DFT results

Rh2PtAl3 intermetallic (space group P4/mmm) by r²SCAN => calculated band-gap energy 0.00 eV